| Compound | Space group | Case | Method | Remark | Result |
|---|---|---|---|---|---|
| gas-phase reaction GeH3(NEt2) → GeH3(NHEt) + C2H4 | - | - | transition-state theory on CCSD(T)//PBE0-D3(BJ) | not checked against measurements | log10[k∞(200 °C)/s⁻¹] -16.5; log10[k∞(300 °C)/s⁻¹] -11.3; log10[k∞(400 °C)/s⁻¹] -7.6 |
| an adlayer of atomic N on Ir(211) | - | 1.09 nm² cell | rev-vdW-DF2 | the surface itself rearranges | work function at a coverage of 11.0 per nm² 6.16 eV; mean net charge per adsorbate from Bader analysis, coverage 11.0 per nm² -0.67 e; work function at a coverage of 13.7 per nm² 6.02 eV; mean net charge per adsorbate from Bader analysis, coverage 13.7 per nm² -0.70 e; work function at a coverage of 16.4 per nm² 6.06 eV; mean net charge per adsorbate from Bader analysis, coverage 16.4 per nm² -0.74 e |
| interstitial O in amorphous In-Ga oxide (In:Ga = 2:1) | - | at a site where it rests at charge 0 as a peroxide ion, with O bonded to Ga at 1.86 Å, In at 2.17 Å, and O bonded to In at 2.22 Å, In at 2.52 Å | HISS | a learned potential made the glass; not checked against measurements, and a related check on crystals missed; a single hole may be bound too weakly; one site in one model; includes a lasting rearrangement of the glass; a lower form of another sort isn't counted | (0/-1) defect level below the bottom of the conduction band 0.87 eV; (-1/-2) defect level below the bottom of the conduction band 2.15 eV; (0/-1) defect level above the top of the valence band 2.43 eV; (-1/-2) defect level above the top of the valence band 1.14 eV |
| amorphous Al$_{2}$O$_{3}$ with a surface OH density of 7.2 nm⁻² | - | P atom (in Cl2P; bonded to 2 Cl, and to O of the surface) of reacted PCl3 (split into Cl2P (on O) and HCl (with H from the slab, with no bond to the surface)), 0.90 nm⁻² coverage | PBEsol ΔSCF on r2SCAN+rVV10 geometries | not checked against measurements; one small patch, and a learned potential made the glass; the surface is metastable, as it has a lower form; other products may be lower | P 2p3/2 core-level shift with respect to P bound to 3 Cl atoms in gaseous PCl$_{3}$ -1.92 eV |
| an isolated pair of neutral H and Cs atoms | - | lowest electronic state found | scalar-relativistic r2SCAN | - | E(HOMO) at a distance of 1.2 Å -1.97 eV; E(HOMO) at a distance of 1.3 Å -2.20 eV; E(HOMO) at a distance of 1.4 Å -2.42 eV; E(HOMO) at a distance of 1.5 Å -2.62 eV; E(HOMO) at a distance of 1.6 Å -2.80 eV; E(HOMO) at a distance of 1.8 Å -3.05 eV |
| amorphous Al$_{2}$O$_{3}$ layer on beta-Ga$_{2}$O$_{3}$(-201) | - | O atom (bonded to 3 Al at 1.75 to 1.87 Å; 3.0 Å from the defect's centre; 3.4 Å into the amorphous Al2O3 from the interface) at an O vacancy (charge +2; 5.4 Å into the amorphous Al2O3 from the interface) in a stack | HSE06 ΔSCF | atoms' shifts narrowly missed their lab check; one small model of the interface; the glass has partly ordered; includes a wider rearrangement of the stack; atoms move off their sites | O 1s chemical shift relative to the same atom in the absence of the defect 1.06 eV |
| Be-doped rock-salt MgO (1 Be replacing Mg in 16 formula units) | - | film orientation: (111), biaxial strain: 0%, SG: R3m, axes: pseudocubic a ≤ b ≤ c, T: 0 K, single domain, constant strain | r2SCAN+rVV10 with PBEsol's Born charges and ε∞ | not checked against measurements; r2SCAN+rVV10 misses the rise in permittivity seen in real (Be,Mg)O films | through-thickness large-signal dielectric constant κ for a ±1 MV/cm field swing 9.67; field-induced polarization perpendicular to the film at 1 MV/cm, for the stiffer field polarity 0.77 μC cm⁻²; volumetric energy storage density (ESD) at 1 MV/cm across the film thickness in the stiffer bias polarity 0.38 J/cm³ |
| α-quartz SiO$_{2}$ | - | Al–N complex (Al$_{Si}$–N$_{O}$), charge +1, spin 1/2, about C1 symmetry, nucleus: Si with 4 O at 1.59 to 1.65 Å, 4.19 Å from the atom with the most spin | r2SCAN on HSE06 geometries | - | Voronoi spin population of the atom 0.002 electrons |
| Gd-Ta co-doped m-HfO$_{2}$ (P21/c), 12.5 cat% Gd and 12.5 cat% Ta | - | no applied stress, one SQS realization with cell contents Hf$_{24}$Gd$_{4}$Ta$_{4}$O$_{64}$ | r²SCAN | not checked against measurements | energy relative to the polar o-phase (Pca2_1) -34.7 meV per formula unit |
| alpha-Ga$_{2}$O$_{3}$ | - | Ti interstitial defect | r²SCAN | - | titanium Bader net charge at a total defect charge of +3 1.96 e; titanium Bader net charge at a total defect charge of +2 1.82 e |
| hydroxylated bixbyite In2O3(111), with 3.4 bridging OH per nm² | - | reaction O-H* + InMe3 → O-InMe2* + CH4 (first ligand exchange), 1.78 nm² cell | rev-vdW-DF2//r2SCAN+rVV10 | not checked against measurements | precursor-state adsorption energy before reaction (negative = bound) -1.18 eV; reaction energy from separated reactants to separated products -1.20 eV; energy change from the separated reactants to the separated products, at the energetically preferred site found -1.93 eV; reaction energy from separated reactants to adsorbed products, before desorption -1.41 eV; energy required to desorb the gaseous product 0.22 eV |
| C54 TiGe2 | Fddd | with a the shortest axis and c the longest | r2SCAN + Boltzmann transport | this method missed its lab check | electron-phonon resistivity at 373 K along [100] 16.6 μΩ cm; ρ$_{ph}$ along the b axis at 373 K 20.0 μΩ cm; c-axis phonon-limited resistivity at 373 K 17.5 μΩ cm; direction-averaged phonon-limited resistivity at 373 K 17.9 μΩ cm |